At the r2SCAN+U level, AgF6NiRb in P312, No. 149 shows a magnetic moment of 0.0 Bohr magnetons per atom.
According to r2SCAN+U, PbTiF5 in C2/c has a magnetic moment of 0.0 Bohr magnetons per atom.
At the DFT (r2SCAN) level, Co2IrSc6 in Immm, No. 71 shows a magnetic moment of 0.0 Bohr magnetons per atom.
At the DFT (r2SCAN) level, FeRh2Ru in P4/mmm, No. 123 shows a magnetic moment of 0.0 Bohr magnetons per atom.
At the DFT (r2SCAN) level, Ba6Ca5 in Immm, No. 71 shows a magnetic moment of 0.0 Bohr magnetons per atom.
At the r2SCAN+U level, FeInAlF6 in C2 shows a magnetic moment of 0.4 Bohr magnetons per atom.
According to r2SCAN+rVV10, K2La2PaS6 in C2/m, No. 12 has a magnetic moment of 0.1 Bohr magnetons per atom.
According to DFT (r2SCAN), AlCo2YZr in Imm2, No. 44 has a magnetic moment of 0.2 Bohr magnetons per atom.
According to DFT (r2SCAN), Co2Ga3Hf3Rh in P-62m, No. 189 has a magnetic moment of 0.0 Bohr magnetons per atom.
According to r2SCAN+U, Na6MnO4 in P63mc has a magnetic moment of 0.5 Bohr magnetons per atom.
At the r2SCAN+U level, O5PuSr2 in C2/c, No. 15 shows a magnetic moment of 0.0 Bohr magnetons per atom.
According to r2SCAN+rVV10, Ag2K2PuTe4 in C2/m, No. 12 has a magnetic moment of 0.0 Bohr magnetons per atom.
According to DFT (r2SCAN), Hf4Ti3 in P63/m, No. 176 has a magnetic moment of 0.0 Bohr magnetons per atom.
At the DFT (r2SCAN) level, CaCrCuAs2 in I-4m2 shows a magnetic moment of 0.6 Bohr magnetons per atom.
At the r2SCAN+rVV10 level, Ra3MnThS6 in R-3c shows a magnetic moment of 0.0 Bohr magnetons per atom.
According to r2SCAN+rVV10, Cl6CuSr2 in P21/c, No. 14 has a magnetic moment of 0.1 Bohr magnetons per atom.
At the DFT (r2SCAN) level, CoIr2Ti3 in P4/mmm, No. 123 shows a magnetic moment of 0.1 Bohr magnetons per atom.
According to DFT (r2SCAN), CoLa5Sn in P4/mmm, No. 123 has a magnetic moment of 0.2 Bohr magnetons per atom.
At the DFT (r2SCAN) level, Fe2Ni5Pt2 in C2/m, No. 12 shows a magnetic moment of 1.2 Bohr magnetons per atom.
At the r2SCAN+rVV10 level, EuAl2Se4 in Cccm shows a magnetic moment of 1.0 Bohr magnetons per atom.
According to DFT (r2SCAN), Rh2Sb2Y in P4/nmm, No. 129 has a magnetic moment of 0.1 Bohr magnetons per atom.
According to DFT (r2SCAN), B2Co5GaV2 in P4/mbm, No. 127 has a magnetic moment of 0.4 Bohr magnetons per atom.
At the DFT (r2SCAN) level, Ba4GaZn2 in R-3m, No. 166 shows a magnetic moment of 0.1 Bohr magnetons per atom.
At the r2SCAN+U level, MoO12P4 in C2/c, No. 15 shows a magnetic moment of 0.0 Bohr magnetons per atom.
According to r2SCAN+rVV10, KPtPaSe3 in Cmcm has a magnetic moment of 0.0 Bohr magnetons per atom.
According to r2SCAN+U, Cu2Mn3O8 in C2/m, No. 12 has a magnetic moment of 0.0 Bohr magnetons per atom.
At the DFT (r2SCAN) level, B2Fe3Ni3 in P21, No. 4 shows a magnetic moment of 1.0 Bohr magnetons per atom.
According to DFT (r2SCAN), CGaTi3 in Pmmn, No. 59 has a magnetic moment of 0.0 Bohr magnetons per atom.
At the r2SCAN+rVV10 level, RbLi2RuCl8 in P-1 shows a magnetic moment of 0.0 Bohr magnetons per atom.
According to r2SCAN+U+rVV10, Br2CrO2V in Pmm2, No. 25 has a magnetic moment of 0.8 Bohr magnetons per atom.
According to r2SCAN+U, CuFe4NiO8 in C2/m, No. 12 has a magnetic moment of 0.2 Bohr magnetons per atom.
At the r2SCAN+rVV10 level, Ag2BiCl6 in P42/mnm, No. 136 shows a magnetic moment of 0.1 Bohr magnetons per atom.